DFT results

Task: estimate the r²SCAN result for Sr2Pd4Zn5 in Fmmm.
Answer: interband ε2 (0.5 eV) 65, interband ε2 (0.75 eV) 40, interband ε2 (1 eV) 48, interband ε2 (1.25 eV) 31, interband ε2 (1.5 eV) 24 and interband ε2 (2 eV) 11

Task: estimate the r²SCAN result for Sc2V4Fe3C3 in C2/c.
Answer: net moment 0.00 μB per atom

Task: estimate the r²SCAN result for Ca4Zn2In in R-3m.
Answer: energy of formation -0.27 eV per atom

Q: What does r²SCAN+rVV10 give for LaI2Br in Cmcm?
A: The field gradient Vzz (La) is -5.70 ×10²¹ V/m², the field gradient's asymmetry (La) is 0.17, the quadrupole coupling size (La) is 28.4 MHz, the highest NQR line (La) is 6.06 MHz, the field gradient Vzz (I) is -8.32 ×10²¹ V/m² and the field gradient's asymmetry (I) is 0.90.

Task: estimate the r²SCAN+rVV10 result for MnRhTe4 in P2/m.
Answer: elastic constant (C11) 49.3 GPa, elastic constant (C12) 30.2 GPa, elastic constant (C13) 29.8 GPa, elastic constant (C22) 97.9 GPa, elastic constant (C23) 37.9 GPa and elastic constant (C33) 86.5 GPa

Task: estimate the r²SCAN result for Sc3Mg3PdGe2 in P-62m.
Answer: mean Bader basin volume (Sc) 12.9 Å³, mean Bader basin volume (Mg) 6.5 Å³, mean Bader basin volume (Pd) 43.5 Å³ and mean Bader basin volume (Ge) 35.6 Å³

Q: What does r²SCAN give for CsNaTiF6 in Pbcm?
A: The calculated band gap is 5.39 eV.

Task: estimate the r²SCAN+rVV10 result for Ba2MgIn2Sb4 in C2/m.
Answer: quadrupole coupling size (Mg) 2.67 MHz, highest NQR line (Mg) 0.752 MHz, field gradient Vzz (In) 8.85 ×10²¹ V/m², field gradient's asymmetry (In) 0.64, quadrupole coupling size (In) 165 MHz and highest NQR line (In) 26.6 MHz

Q: What does r²SCAN+rVV10 shifted to the HSE06 gap give for KAuCl2 in R-3m?
A: The refractive index at long wavelengths is 1.62, the electronic permittivity is 2.63, the refractive index at 589 nm is 1.65, the birefringence at long wavelengths is 0.176, the birefringence at 589 nm is 0.186 and the Abbe number is 37.

Q: What does r²SCAN give for CmSi2 in I41/amd?
A: The log moment slope with log volume is 0.10 and the hydrostatic bulk modulus is 86.2 GPa.

Task: estimate the r²SCAN+rVV10 result for C4H4N2O2 in Pbca.
Answer: energy of formation -0.20 eV per atom

Q: What does r²SCAN+rVV10 give for ZrSnSe3S in Pmn21?
A: The nearest neighbours (Zr–S) is 2.51 Å and the nearest neighbours (Sn–Se) is 2.66 Å.